First-principles data

Al6PdCa [P4/mmm] / MACE-MPA-0 (machine-learned potential) / E_f -0.38 eV/atom
GaIn2YN4 [Pmm2] / DFT (r2SCAN) / E_f -0.57 eV/atom
Tl2SBr5Cl [I4mm] / LAK / E_f -0.65 eV/atom
Zn3Sr2 [P-3m1] / hybrid DFT (HSE06) (remark: doubtful: it includes the strain energy of another functional's geometry) / E_f -0.15 eV/atom
AuCuSr2O4 [P4/mmm] / DFT (r2SCAN) / E_f -1.79 eV/atom
K3H3BrCl2I3 [P1] / MACE-MPA-0 (machine-learned potential) / E_f -1.10 eV/atom
BaMg2Au [R3m] / MACE-MPA-0 (machine-learned potential) / E_f -0.39 eV/atom
Al4N3P [Pm] / DFT (r2SCAN) / E_f -1.20 eV/atom
PdTi5 [P4/mmm] / DFT-LDA (remark: doubtful: it includes the strain energy of another functional's geometry) / E_f -0.17 eV/atom
ordered Ba0.75Sr0.25Sn2 [Pmn2_1] / PET-OMAD-S (machine-learned potential) / E_f -0.58 eV/atom
CsBC [P-6m2] / PBEsol+D3(BJ) / E_f 0.60 eV/atom
GaAlNaLiS4 [I-4] / optB86b-vdW / E_f -1.23 eV/atom
CdFeRhSc [F-43m] / r2SCAN+rVV10 / E_f -0.16 eV/atom
BiInCsH [P3m1] / SG4 / E_f -0.19 eV/atom
BiNiIn2AgSb [C2] / hybrid DFT (HSE06) / E_f 0.05 eV/atom
Mo3W4Nb2 [P-3m1] / DFT (r2SCAN) / E_f -0.04 eV/atom
NaZnCdAlSe3S [P1] / r2SCAN+D4 (remark: doubtful: it includes the strain energy of another functional's geometry) / E_f -1.03 eV/atom
TiReSn2S8 [C2/m] / DFT (PBEsol) / E_f -0.60 eV/atom
Ga2Se2Te [I4_1md] / mBEEF / E_f -0.55 eV/atom
ordered InSb0.75P0.25 [Cm] / PET-MAD-S 1.6 (machine-learned potential) / E_f -0.22 eV/atom
Sn2Bi2O7 [C2/m] / hybrid DFT (HSE06) / E_f -1.27 eV/atom
HfGeO4 [Pmn2_1] / rev-vdW-DF2 (remark: doubtful: it includes the strain energy of another functional's geometry) / E_f -2.73 eV/atom
InGa5NPBi4 [Pmm2] / DFT (PBEsol) / E_f 0.03 eV/atom
Al3Ni2Cu [P4/mmm] / MS-PBEl / E_f -0.57 eV/atom
L10 PtNi [P4/mmm] / RPA@PBEsol (remark: doubtful: it includes the strain energy of another functional's geometry) / E_f -0.13 eV/atom; vs experiment: Pt0.5Ni0.5 (alloy, Fm-3m): formation enthalpy -9.264 kJ/mol (298 K, solid solution, from solid Pt and Ni)
In2CdCo6Sc3 [C2/m] / DFT (r2SCAN) / E_f -0.04 eV/atom
BaTaO3 [P4/mmm] / DFT-LDA / E_f -3.29 eV/atom
Ba3MgO4 [Cmmm] / DFT (PBEsol) / E_f -2.39 eV/atom
In3PAsN [Imm2] / DFT (PBEsol) / E_f 0.01 eV/atom
VTaGe [P-62m] / DFT (r2SCAN) / E_f -0.43 eV/atom
ZnPb3SeTe3 [Pm] / DFT (PBEsol) / E_f -0.30 eV/atom
BaLuO6Cl [P312] / r2SCAN+D4 / E_f -1.43 eV/atom